Calculations on the transition state of the gas-phase addition MoO2Cl2 + SiCl(CH3)3 → MoO(Si(CH3)3(O))Cl3 (singlet path) with ωB97X-D3(BJ) yield an absolute frequency of the imaginary mode of 193 cm-1 and a net charge of the first reactant fragment from Hirshfeld population analysis of -0.07 e.

With ωB97X-D3(BJ), we obtain for the transition state for the gas-phase ligand-exchange reaction NbH₃F₂ + SiH₄ → NbH₄F + SiH₃F (singlet path) an absolute frequency of the imaginary mode of 278 cm-1, an internuclear distance R(Nb–Si) of the additional bond between the two reactant fragments of 2.66 Å, a MBO of the extra Nb–Si bond between the two reactants of 0.38, an internuclear distance R(Nb–H) of the additional bond between the two reactant fragments of 2.22 Å, a MBO of the extra Nb–H bond between the two reactants of 0.17 and a net charge of the first reactant fragment from Hirshfeld population analysis of -0.07 e.

Calculations on the first transition state in the aqueous cleavage of the Y-O bond of Y(OH)2(H2O)-OSi(OH)3 (a cluster model of a silicate of Y) by HF with H3O⁺ (3 further explicit waters, etchant at 1 mol/L, its parts already together, a path on which the metal first binds the new group; at this point: Y-F forms) with B3LYP-D4/C-PCM yield an imaginary-mode frequency νi (magnitude) of 85 cm-1.

With ωB97X-D3(BJ), we obtain for the transition state for the gas-phase ligand-exchange reaction InH(CH₃)₂ + SiH₄ → InH₂(CH₃) + SiH₃CH₃ (singlet path) an absolute frequency of the imaginary mode of 464 cm-1, an internuclear distance R(In–Si) of the additional bond between the two reactant fragments of 2.82 Å, a MBO of the extra In–Si bond between the two reactants of 0.26 and a net charge of the first reactant fragment from Hirshfeld population analysis of 0.10 e.

With ωB97X-D3(BJ), we obtain for the TS of the protolysis Al(CH₃)₃(g) + CH₃CH₂OH(g) → Al(CH₃CH₂O)(CH₃)₂(g) + CH₄(g) (singlet path) an absolute frequency of the imaginary mode of 1268 cm-1, an internuclear distance R(Al–H) of the additional bond between the two reactant fragments of 1.80 Å, a MBO of the extra Al–H bond between the two reactants of 0.14 and a net charge of the first reactant fragment from Hirshfeld population analysis of -0.04 e.

With ωB97X-D3(BJ), we obtain for the transition state for the gas-phase ligand-exchange reaction SiHCl(CH₃)₂ + Al(CH₃)₃ → SiH(CH₃)₃ + Al(CH₃)₂Cl (singlet path) an absolute frequency of the imaginary mode of 285 cm-1, an internuclear distance R(Si–Al) of the additional bond between the two reactant fragments of 2.86 Å, a MBO of the extra Si–Al bond between the two reactants of 0.13 and a net charge of the first reactant fragment from Hirshfeld population analysis of 0.07 e.

Calculations on the transition state of the gas-phase abstraction Rh(MeCp)(chd) + Cl → Rh(cyclo[C(CH2)CHCHCHCH])(chd) + HCl (doublet path; chd: 1,3-cyclohexadiene) with ωB97X-D3(BJ) yield an absolute frequency of the imaginary mode of 214 cm-1, a net charge of the first reactant fragment from Hirshfeld population analysis of 0.34 e and a net spin population on the first reactant fragment of 0.73.

With ωB97X-D3(BJ), we obtain for the TS of the protolysis Al(CH₃)₃(g) + HBr(g) → Al(CH₃)₂Br(g) + CH₄(g) (singlet path) an absolute frequency of the imaginary mode of 493 cm-1 and a net charge of the first reactant fragment from Hirshfeld population analysis of -0.06 e.

Calculations on the transition state of the gas-phase oxidative addition Ir(Me-amd)(CO) + CH4 → IrH(Me-amd)(CH3)(CO) (singlet path, step 2 of 2; Me-amd: N,N'-dimethylacetamidinate) with ωB97X-D3(BJ) yield an absolute frequency of the imaginary mode of 625 cm-1 and a net charge of the first reactant fragment from Hirshfeld population analysis of -0.04 e.

With ωB97X-D3(BJ), we obtain for the transition state for the gas-phase silylation reaction InF₃ + SiH₂Cl₂ → In(SiHCl₂)F₂ + HF (singlet path) an absolute frequency of the imaginary mode of 654 cm-1, an internuclear distance R(In–Cl) of the additional bond between the two reactant fragments of 2.61 Å, a MBO of the extra In–Cl bond between the two reactants of 0.34 and a net charge of the first reactant fragment from Hirshfeld population analysis of -0.13 e.

With B3LYP-D4/C-PCM, we obtain for the first transition state in the aqueous cleavage of the In-O bond of In(OH)2(H2O)-OZn(OH)(H2O)2 (a cluster model of an oxide of In, Ga, Zn or Sn, such as IGZO or ITO) by oxalic acid (3 further explicit waters, etchant at 1 mol/L, a path on which the metal first binds the new group; at this point: In-O forms) an imaginary-mode frequency νi (magnitude) of 70 cm-1 and a forming In–O bond distance of 2.621 Å.

Calculations on the abstraction TS for Al(CH₃)₃(g) + CF₃(g) → Al(CH₂)(CH₃)₂(g) + CHF₃(g) (doublet path) with ωB97X-D3(BJ) yield an absolute frequency of the imaginary mode of 1563 cm-1, a net charge of the first reactant fragment from Hirshfeld population analysis of -0.02 e and a net spin population on the first reactant fragment of 0.48.